First-principles data

crystal & system & functional & remark & total electron impact ionisation cross-section at 10 eV [Å²] & total electron impact ionisation cross-section at 12 eV [Å²] & total electron impact ionisation cross-section at 15 eV [Å²] & total electron impact ionisation cross-section at 20 eV [Å²] & total electron impact ionisation cross-section at 30 eV [Å²] & total electron impact ionisation cross-section at 50 eV [Å²] \\
\hline
gaseous AsH(OMe) & name: hydrido(methoxo)arsenic & binary-encounter-Bethe (BEB) theory on Hartree-Fock orbitals with an ωB97M-V threshold & not checked against measurements & 0.259 & 0.612 & 1.57 & 3.29 & 5.90 & 7.97 \\
gaseous Cu(OEt) & name: ethoxocopper & binary-encounter-Bethe (BEB) theory on Hartree-Fock orbitals with an ωB97M-V threshold & not checked against measurements; Hartree-Fock's electronic state may differ from DFT's & 0.226 & 0.629 & 1.43 & 3.26 & 6.10 & 8.91 \\
gaseous BFBr & name: bromofluoroboron & binary-encounter-Bethe (BEB) theory on Hartree-Fock orbitals with an ωB97M-V threshold & not checked against measurements & 0.0803 & 0.259 & 1.07 & 2.43 & 4.40 & 6.02 \\
gaseous Si(SiH3)F & name: fluoro(silyl)silicon & binary-encounter-Bethe (BEB) theory on Hartree-Fock orbitals with an ωB97M-V threshold & not checked against measurements & 0.400 & 0.937 & 1.99 & 3.95 & 6.65 & 8.42 \\